alpha-CsSnI3 (Pm-3m): theory against experiment

Lattice constant a
- calculated, DFT (PBE): 6.304 Å
- calculated, DFT (r2SCAN): 6.243 Å
- expt.: 6.219 Å (α, cubic perovskite, high-temperature phase, stable above 426 K)